- trirutile Cr$_2$TeO$_6$: r2SCAN+U+rVV10 shear modulus of elasticity 116 GPa, modulus of elasticity in tension 296 GPa
- rock-salt titanium carbide in Fm$\bar{3}$m, (100) slab: RPBE RPBE E$_{ads}$(H$_2$O, molecular) -0.24 eV
- intermetallic Ni$_7$Pt$_3$ in Pmm2, (001) slab: r²SCAN surface energy 2.08 J/m²
- La3Si2O in C2/c: r²SCAN elongation of the Wulff shape 1.05, flatness of the Wulff polyhedron 1.14, percentage area of the main crystallographic form in the equilibrium habit 26 %, ⟨γ⟩_Wulff 0.796 J/m², formation energy at a particle size of 5 nm -1.346 eV atom⁻¹, sphericity of the equilibrium crystal shape 0.95
- Rb2MnO4 in Pnma: r²SCAN shear modulus of elasticity 15 GPa, modulus of elasticity in tension 38 GPa
- BaTiO3 in Amm2: r²SCAN magnetization M 0.00 Bohr magnetons per atom
- scandium tantalum carbide ScTa$_2$C$_3$ in C2/m: r²SCAN shear modulus of elasticity 216 GPa, modulus of elasticity in tension 514 GPa
- intermetallic Y$_3$In in P6$_3$/mmc, neutral V$_{Y}$: r²SCAN change in net spin moment caused by a single vacancy -2.78 Bohr magnetons